Calculated properties

The (001) surface of Au2Cu (I4/mmm) (21.9 Å film) was studied in AM05 (remark: doubtful: it includes the strain energy of another functional's geometry), where its surface energy γ equals 1.11 J/m².
Within r2SCAN+SOC, a (110) slab of tetragonal Ta2NbRu2Cu intermetallic (P4mm) (thickness t = 8.5 Å) is found to have an average DOS within approximately ±0.2 eV of the Fermi level of 0.623 states/eV per atom.
Within HSE06, Au2Zn3 (Fdd2) is found to have a computed energy band gap of 0.00 eV.
Within r2SCAN+D3(BJ), monoclinic TaPtSe3Te (Cm) is found to have an a-axis length of 14.01 angstrom, a b of 3.640 angstrom, a lattice constant c of 6.153 angstrom, a theoretical density of 8.708 g/cm^3, a mean NN distance of 2.543 angstrom and a β angle of the conventional unit cell of 115.8 °.